Simulation summary

compound & symmetry & method & bulk modulus [GPa] \\
\hline
YGeTe & P4/nmm & PET-MAD-S 1.6 (machine-learned potential) & 57 \\